First-principles data

[ωB97M-V//r2SCAN+rVV10] aminated m-HfO2(001) (3.8 μ-NH2 and 3.8 μ-OH per nm²), HfCl4 adsorbed on a full inhibitor layer of butanethiol (bound by BuSH + NH2* → C4H9S* + NH3; 3.8 per nm²), 1.06 nm² surface unit cell (remark: not checked against measurements; the slab has a lower form): energy of molecular adsorption, with negative values meaning bound = -0.40 eV
[transition-state theory on optB88-vdW//r2SCAN+rVV10] bare TiN(100), reaction [C2H5S]* + Ru(tmm)(CO)3 → [C2H5S]Ru(tmm)(CO)2* + CO (Ru(tmm)(CO)3 = tricarbonyl(trimethylenemethane)ruthenium) at a full inhibitor layer of diethyl sulfide (bound by Et2S → C2H5S* + C2H5*; 2.2 per nm²), less one molecule per cell,, 1.78 nm² cell, gas at 10 Pa (remark: not checked against measurements; a spectator ligand has slipped on or left its metal; an unconfirmed saddle; the separated products may be too high; the top may be a constrained point on the way into the layer; with estimated vibrations): log10 of the net rate per site in s⁻¹ at 150 °C, ignoring competing reactions = -7.1, log10 of the net rate per site in s⁻¹ at 250 °C, ignoring competing reactions = -6.2, log10 of the net rate per site in s⁻¹ at 350 °C, ignoring competing reactions = -5.6
[r2SCAN+rVV10] a-SiO2 (4.1 OH/nm²), reaction O-H* + TiI4 → O-TiI3* + HI at a full inhibitor layer of (dimethylamino)trimethylsilane (bound by SiMe3(NMe2) + H* → SiC3H9* + C2H7N; 2.8 per nm²), less one molecule per cell,, 1.45 nm² surface unit cell (remark: one patch of a glass that a learned potential made; the slab has a lower form): r‡(H–I) for the reacting atoms = 1.88 Å, r‡(Ti–O) for the reacting atoms = 1.98 Å, r‡(O–H) for the reacting atoms = 1.26 Å, r‡(Ti–I) for the reacting atoms = 3.89 Å